Calculated properties

Q: What does r²SCAN give for Y2NiSi2 [C2/m]?
A: The elastic stiffness constant C44 is 77.8 GPa, the elastic stiffness constant C55 is 60.4 GPa, the elastic stiffness constant C66 is 76.1 GPa, the elastic stiffness constant C15 is -9.5 GPa, the elastic stiffness constant C25 is 4.5 GPa and the elastic stiffness constant C35 is 1.9 GPa.

Task: estimate the r2SCAN+rVV10 result for TeSeF [P-1].
Answer: elastic stiffness constant C24 -3.6 GPa, elastic stiffness constant C25 -1.2 GPa, elastic stiffness constant C26 -10.6 GPa, elastic stiffness constant C34 -11.1 GPa, elastic stiffness constant C35 5.5 GPa and elastic stiffness constant C36 4.5 GPa